First-principles data

- bixbyite In2O3 in Ia-3, interstitial F, charge 0, spin 1/2, about C1 symmetry, nucleus: In with 6 O at 2.11 to 2.24 Å, 4.64 Å from the atom with the most spin: DFT-HSE06 (remark: the isotropic part lacks core polarization) Fermi contact hyperfine parameter a of ¹¹⁵In -20.4 MHz, axial hyperfine parameter b for indium-115 (with A∥ = a + 2b) 1.22 MHz
- GaInO4Zn in P2/m, no. 10, Sn-Zn pair (Sn_In–Zn_Ga), Ga and Zn ordered in rows, charge +1, spin 1/2, on the In site with 6 O at a mean 2.19 Å, about Cs symmetry, nucleus: In with 6 O at 2.15 to 2.25 Å, 3.14 Å from the atom with the most spin: DFT-HSE06 (remark: the isotropic part lacks core polarization) Fermi contact hyperfine parameter a of ¹¹⁵In -13.4 MHz, axial hyperfine parameter b for indium-115 (with A∥ = a + 2b) -0.42 MHz